Relaxed structures from a DFT study of these cases:
- interstitial B in PtAl2 (Fm-3m); B takes a site of Pt and pushes that atom out
- a neutral Al vacancy in PtAl2 (Fm-3m)
- B trapped at a vacancy of Al in PtAl2 (Fm-3m)
- a neutral Pt vacancy in PtAl2 (Fm-3m)
- B trapped at a vacancy of Pt in PtAl2 (Fm-3m)
- B migration by the interstitial mechanism in PtAl2 (Fm-3m); at rest B takes a site of Pt and pushes that atom out

They can include metastable forms, forms that only their symmetry keeps from distorting, and reference structures, such as a clean host or a free molecule. Many lattices were held, and may come from another functional. Learned potentials proposed many of the starting structures, and made any amorphous part.

A supercell (64 Al, 1 B and 32 Pt atoms), relaxed in r2SCAN:
97
Lattice="0 -11.8049 0 -11.8049 0 0 0 0 -11.8049" pbc="T T T"
Pt -2.951 -8.875 -11.791
Pt -8.853 -2.929 -11.789
Pt -11.768 -0.019 -11.769
Pt -5.939 -0.02 -11.77
Pt -8.853 -8.903 -11.731
Al -10.384 -7.306 -10.386
Al -7.322 -7.307 -10.386
Al -10.267 -10.499 -10.269
Al -7.439 -10.499 -10.269
Al -4.444 -10.327 -10.315
Al -1.458 -10.327 -10.314
Al -4.432 -7.407 -10.308
Al -1.469 -7.408 -10.308
Al -10.333 -4.413 -10.334
Al -7.374 -4.414 -10.335
Al -4.423 -4.422 -10.314
Al -1.479 -4.422 -10.314
Al -10.255 -1.461 -10.256
Al -7.452 -1.462 -10.256
Al -4.429 -1.477 -10.321
Al -1.473 -1.476 -10.321
Pt -2.952 -11.799 -8.854
Pt -11.73 -8.903 -8.855
Pt -5.976 -8.903 -8.855
Pt -8.853 -8.757 -8.853
Pt -8.853 -5.87 -8.854
Pt -2.95 -5.925 -8.855
Pt -11.788 -2.93 -8.854
Pt -5.92 -2.931 -8.854
B -8.853 -0.216 -8.854
Al -10.255 -1.462 -7.453
Al -7.452 -1.462 -7.453
Al -10.268 -10.499 -7.44
Al -7.438 -10.499 -7.44
Al -4.444 -10.327 -7.395
Al -1.458 -10.327 -7.396
Al -4.432 -7.407 -7.402
Al -1.469 -7.407 -7.402
Al -10.333 -4.414 -7.375
Al -7.374 -4.414 -7.374
Al -4.423 -4.423 -7.395
Al -1.479 -4.422 -7.395
Al -4.429 -1.477 -7.388
Al -1.474 -1.476 -7.387
Al -10.385 -7.307 -7.323
Al -7.322 -7.307 -7.323
Pt -8.853 -8.903 -5.978
Pt -2.951 -8.874 -5.919
Pt -5.882 -5.893 -5.883
Pt -0.019 -5.892 -5.884
Pt -8.854 -2.93 -5.92
Pt -2.951 -2.942 -5.903
Pt -11.768 -0.019 -5.94
Pt -5.939 -0.019 -5.94
Al -10.313 -10.327 -4.446
Al -7.394 -10.327 -4.446
Al -4.44 -10.35 -4.441
Al -1.462 -10.35 -4.441
Al -10.306 -7.408 -4.434
Al -7.401 -7.407 -4.433
Al -4.425 -7.406 -4.426
Al -1.477 -7.405 -4.426
Al -10.313 -4.422 -4.424
Al -7.394 -4.423 -4.424
Al -4.42 -4.42 -4.421
Al -1.482 -4.42 -4.421
Al -10.32 -1.476 -4.43
Al -7.387 -1.477 -4.431
Al -4.435 -1.456 -4.437
Al -1.466 -1.456 -4.437
Pt -8.853 -11.799 -2.953
Pt -2.951 -11.801 -2.952
Pt -11.789 -8.875 -2.952
Pt -5.918 -8.874 -2.952
Pt -8.854 -5.925 -2.952
Pt -2.951 -5.913 -2.951
Pt -5.902 -2.942 -2.953
Pt 0 -2.941 -2.952
Al -4.44 -10.35 -1.463
Al -1.462 -10.35 -1.463
Al -10.313 -10.327 -1.459
Al -7.394 -10.327 -1.459
Al -10.306 -7.408 -1.47
Al -7.401 -7.407 -1.47
Al -4.425 -7.406 -1.478
Al -1.476 -7.406 -1.477
Al -10.313 -4.421 -1.48
Al -7.394 -4.422 -1.48
Al -4.42 -4.419 -1.483
Al -1.482 -4.419 -1.483
Al -10.32 -1.476 -1.474
Al -7.386 -1.477 -1.475
Al -4.435 -1.457 -1.468
Al -1.466 -1.456 -1.468
Pt -5.883 -5.892 -0.021
Pt -0.019 -5.892 -0.02
Pt -2.951 -2.941 -0.001

A supercell (63 Al, 1 B and 32 Pt atoms), relaxed in r2SCAN:
96
Lattice="0 -11.8049 0 -11.8049 0 0 0 0 -11.8049" pbc="T T T"
Pt -11.799 -5.91 -11.8
Pt -8.846 -2.957 -11.8
Al -10.392 -10.379 -10.393
Al -1.466 -10.354 -10.368
Al -7.378 -7.379 -10.354
Al -4.377 -4.364 -10.393
Al -4.402 -1.485 -10.368
Al -7.392 -10.328 -10.332
Al -4.425 -10.331 -10.326
Al -10.323 -7.394 -10.324
Al -4.428 -7.364 -10.332
Al -1.479 -7.385 -10.331
Al -10.323 -4.432 -10.324
Al -7.362 -4.433 -10.324
Al -1.465 -4.415 -10.342
Al -10.342 -1.486 -10.343
Al -7.371 -1.472 -10.331
Al -1.466 -1.485 -10.301
Pt -5.905 -8.851 -8.86
Pt -0.008 -8.872 -8.872
Pt -8.85 -5.906 -8.851
Pt -2.948 -5.879 -8.879
Pt -5.885 -2.943 -8.872
Pt -8.878 -0.003 -8.879
Pt -2.943 -0.007 -8.87
Pt -11.799 -2.957 -8.847
Al -10.331 -10.328 -7.394
Al -7.383 -10.341 -7.384
Al -4.423 -10.332 -7.387
Al -1.486 -10.333 -7.388
Al -10.353 -7.379 -7.379
Al -7.376 -7.38 -7.377
Al -4.415 -7.374 -7.384
Al -1.473 -7.372 -7.386
Al -10.323 -4.433 -7.363
Al -7.377 -4.404 -7.379
Al -4.428 -4.426 -7.394
Al -1.479 -4.426 -7.372
Al -10.329 -1.472 -7.372
Al -7.384 -1.477 -7.385
Al -4.423 -1.464 -7.389
Al -1.478 -1.474 -7.378
Pt -0.002 -11.803 -5.904
Pt -8.859 -8.851 -5.906
Pt -2.951 -8.858 -5.899
Pt -5.904 -5.897 -5.906
Pt -0.008 -5.885 -5.886
Pt -8.871 -2.943 -5.886
Pt -2.954 -2.95 -5.904
Pt -5.898 0 -5.899
Al -10.325 -10.332 -4.426
Al -7.386 -10.333 -4.425
Al -4.422 -10.334 -4.423
Al -1.462 -10.323 -4.434
Al -10.331 -7.364 -4.429
Al -7.383 -7.374 -4.416
Al -4.423 -7.37 -4.425
Al -1.486 -7.369 -4.424
Al -10.391 -4.365 -4.379
Al -7.392 -4.426 -4.429
Al -4.424 -4.431 -4.426
Al -1.466 -4.389 -4.404
Al -10.366 -1.486 -4.404
Al -7.387 -1.465 -4.425
Al -4.433 -1.489 -4.434
Al -1.501 -1.45 -4.433
Pt -2.977 -11.778 -2.98
Pt -5.898 -8.858 -2.952
Pt -0.002 -8.854 -2.955
Pt -5.902 -2.95 -2.955
Pt -8.877 -5.879 -2.949
Pt -2.943 -5.887 -2.945
Pt -8.869 -0.008 -2.945
Pt -0.111 -2.839 -2.815
Al -10.367 -10.354 -1.467
Al -7.387 -10.333 -1.488
Al -4.433 -10.323 -1.463
Al -1.502 -10.324 -1.503
Al -10.33 -7.385 -1.48
Al -7.384 -7.372 -1.474
Al -4.423 -7.369 -1.488
Al -1.477 -7.379 -1.478
Al -1.466 -4.455 -1.467
Al -10.341 -4.415 -1.466
Al -7.371 -4.426 -1.48
Al -4.402 -4.389 -1.467
Al -10.3 -1.485 -1.467
Al -7.377 -1.474 -1.479
Al -4.431 -1.45 -1.503
B -1.066 -1.888 -1.068
Pt -2.813 -2.839 -0.113
Pt -0.113 -0.14 -0.115
Pt -5.903 -11.802 -0.003
Pt -8.871 -8.871 -0.009
Pt -2.954 -8.853 -0.003
Pt -5.885 -5.885 -0.009

A supercell (63 Al, 1 B and 32 Pt atoms), relaxed in r2SCAN:
96
Lattice="0 -11.8049 0 -11.8049 0 0 0 0 -11.8049" pbc="T T T"
Pt -2.944 -8.852 -11.795
Pt -8.85 -2.945 -11.796
Al -10.373 -10.374 -10.373
Al -7.385 -10.351 -10.35
Al -1.458 -10.42 -10.419
Al -10.35 -7.386 -10.35
Al -7.398 -7.399 -10.379
Al -4.369 -4.37 -10.377
Al -10.419 -1.46 -10.419
Al -4.428 -10.328 -10.327
Al -4.441 -7.372 -10.326
Al -1.471 -7.375 -10.339
Al -10.327 -4.428 -10.328
Al -7.37 -4.441 -10.326
Al -1.475 -4.415 -10.336
Al -7.374 -1.472 -10.339
Al -4.413 -1.476 -10.336
Al -1.503 -1.504 -10.222
Pt -2.944 -11.796 -8.851
Pt -5.923 -8.865 -8.865
Pt -0.022 -8.914 -8.913
Pt -8.865 -5.923 -8.866
Pt -2.949 -5.894 -8.871
Pt -11.795 -2.946 -8.852
Pt -5.893 -2.949 -8.871
Pt -8.913 -0.023 -8.913
Al -10.35 -10.351 -7.385
Al -7.399 -10.379 -7.398
Al -4.441 -10.326 -7.371
Al -1.471 -10.34 -7.374
Al -10.379 -7.399 -7.399
Al -7.387 -7.386 -7.387
Al -4.417 -7.387 -7.386
Al -1.464 -7.39 -7.39
Al -10.326 -4.441 -7.371
Al -7.386 -4.417 -7.386
Al -4.428 -4.429 -7.391
Al -1.474 -4.428 -7.381
Al -10.339 -1.472 -7.375
Al -7.39 -1.465 -7.39
Al -4.427 -1.475 -7.381
Al -1.472 -1.473 -7.359
Pt -8.865 -8.865 -5.923
Pt -2.949 -8.871 -5.893
Pt -5.903 -5.904 -5.903
Pt -0.009 -5.879 -5.879
Pt -2.951 -2.953 -5.901
Pt -8.871 -2.949 -5.893
Pt -5.879 -0.009 -5.879
Pt -0.011 -0.012 -5.87
Al -4.369 -10.378 -4.37
Al -10.327 -10.328 -4.428
Al -7.37 -10.326 -4.441
Al -1.475 -10.337 -4.414
Al -10.326 -7.371 -4.441
Al -7.386 -7.386 -4.417
Al -4.428 -7.391 -4.429
Al -1.473 -7.382 -4.428
Al -10.377 -4.37 -4.369
Al -7.391 -4.429 -4.428
Al -4.428 -4.429 -4.428
Al -1.467 -4.4 -4.399
Al -10.336 -1.476 -4.413
Al -7.381 -1.475 -4.428
Al -4.399 -1.469 -4.4
Al -1.488 -1.488 -4.428
Pt -2.951 -5.902 -2.952
Pt -5.9 -2.953 -2.952
Pt -8.851 -11.795 -2.945
Pt -11.795 -8.852 -2.945
Pt -5.892 -8.871 -2.949
Pt -8.87 -5.894 -2.948
Pt -0.102 -2.825 -2.823
Pt -2.824 -0.102 -2.827
B -1.704 -1.705 -1.705
Al -10.419 -10.42 -1.459
Al -7.374 -10.339 -1.472
Al -4.413 -10.337 -1.476
Al -1.503 -10.223 -1.503
Al -10.339 -7.375 -1.471
Al -7.389 -7.391 -1.465
Al -4.427 -7.382 -1.474
Al -1.472 -7.36 -1.472
Al -10.336 -4.414 -1.475
Al -7.38 -4.428 -1.474
Al -4.399 -4.4 -1.468
Al -1.488 -4.431 -1.487
Al -10.221 -1.504 -1.503
Al -7.358 -1.472 -1.472
Al -4.429 -1.488 -1.488
Pt -0.397 -0.4 -0.398
Pt -2.824 -2.826 -0.102
Pt -8.913 -8.914 -0.023
Pt -5.878 -5.88 -0.009
Pt -0.011 -5.871 -0.011
Pt -5.87 -0.011 -0.011

A supercell (64 Al, 1 B and 31 Pt atoms), relaxed in r2SCAN:
96
Lattice="0 -11.8049 0 -11.8049 0 0 0 0 -11.8049" pbc="T T T"
Pt -8.896 -8.896 -11.802
Al -10.409 -10.409 -10.409
Al -1.399 -10.408 -10.407
Al -7.392 -4.415 -10.35
Al -10.407 -1.399 -10.407
Al -1.398 -1.398 -10.409
Al -7.389 -10.333 -10.333
Al -4.414 -10.334 -10.334
Al -10.333 -7.39 -10.333
Al -7.39 -7.39 -10.347
Al -4.415 -7.392 -10.35
Al -1.472 -7.392 -10.334
Al -10.333 -4.413 -10.334
Al -4.415 -4.416 -10.348
Al -1.473 -4.416 -10.334
Al -7.392 -1.472 -10.335
Al -4.415 -1.473 -10.334
Pt -8.896 -11.803 -8.897
Pt -11.803 -8.897 -8.898
Pt -5.901 -8.861 -8.86
Pt -8.861 -5.901 -8.861
Pt -2.945 -5.905 -8.861
Pt -5.904 -2.945 -8.862
Pt -0.003 -2.91 -8.897
Pt -2.909 -0.003 -8.897
Al -4.414 -10.351 -7.391
Al -10.334 -10.334 -7.391
Al -7.391 -10.348 -7.391
Al -1.472 -10.334 -7.393
Al -10.348 -7.392 -7.391
Al -7.387 -7.387 -7.386
Al -4.42 -7.386 -7.384
Al -1.456 -7.393 -7.392
Al -10.35 -4.414 -7.392
Al -7.385 -4.42 -7.385
Al -4.42 -4.42 -7.386
Al -1.458 -4.416 -7.391
Al -10.334 -1.472 -7.394
Al -7.391 -1.456 -7.392
Al -4.415 -1.458 -7.391
Al -1.473 -1.473 -7.391
Pt -8.862 -8.863 -5.902
Pt -2.944 -8.863 -5.904
Pt -5.904 -5.904 -5.903
Pt 0 -5.904 -5.904
Pt -8.862 -2.945 -5.905
Pt -2.945 -2.945 -5.902
Pt -5.903 -0.001 -5.903
Pt -0.001 -0.002 -5.903
Al -7.392 -10.351 -4.414
Al -10.335 -10.335 -4.413
Al -4.415 -10.349 -4.415
Al -1.472 -10.334 -4.415
Al -10.35 -7.392 -4.414
Al -7.386 -7.387 -4.42
Al -4.42 -7.388 -4.42
Al -1.457 -7.392 -4.416
Al -10.348 -4.416 -4.415
Al -7.387 -4.421 -4.421
Al -4.42 -4.421 -4.421
Al -1.456 -4.415 -4.415
Al -10.333 -1.473 -4.416
Al -7.391 -1.458 -4.415
Al -4.415 -1.457 -4.415
Al -1.472 -1.473 -4.414
Pt -5.904 -8.863 -2.944
Pt -0.002 -8.897 -2.909
Pt -8.861 -5.906 -2.945
Pt -2.945 -5.903 -2.946
Pt -5.902 -2.946 -2.947
Pt 0.001 -2.91 -2.909
Pt -8.897 -0.002 -2.909
Pt -2.91 0 -2.91
Al -7.393 -10.335 -1.471
Al -4.415 -10.334 -1.472
Al -10.334 -7.393 -1.471
Al -7.391 -7.392 -1.456
Al -4.415 -7.391 -1.458
Al -1.472 -7.39 -1.472
Al -10.333 -4.416 -1.473
Al -7.391 -4.416 -1.458
Al -4.415 -4.416 -1.458
Al -1.473 -4.414 -1.473
Al -7.39 -1.473 -1.473
Al -4.414 -1.473 -1.473
Al -10.407 -10.407 -1.399
Al -1.397 -10.409 -1.397
Al -10.409 -1.398 -1.398
Al -1.4 -1.4 -1.4
Pt -2.909 -8.896 -0.002
Pt -5.903 -5.904 -0.001
Pt 0 -5.902 -0.001
Pt -8.896 -2.909 -0.003
Pt -2.91 -2.911 0
Pt -5.902 -0.001 -0.001
B -0.001 0 0.001
